Simulation summary

Crystal, Symmetry, Case, Functional, Remark, Ionization energy [eV]
Sr3Bi2Se6, R-3m, (0001) surface, r2SCAN+rVV10, -, 6.54
Sc2Ti2O7 (scandium titanium oxide), C2/m, (111)-oriented surface, r²SCAN, -, 6.93
LiPbI3 (lithium lead iodide), R-3, (0001)-oriented surface, r²SCAN, -, 6.69
Mg2Na3SbO6(131) surface, C2/m, -, r²SCAN, -, 4.81
TlBiF4 (thallium bismuth fluoride), P2_1/m, (001)-oriented surface, r2SCAN+rVV10, -, 6.28
Al5La3O12 garnet(110) surface, -, -, r²SCAN, -, 6.07
CsNd2CuSe4 (cesium neodymium copper selenide), Cmcm, (130)-oriented surface, r²SCAN, 4f levels left out, 4.28
tetradymite-type Sb2Te2Se(0001) surface, -, -, r2SCAN+rVV10, -, 5.18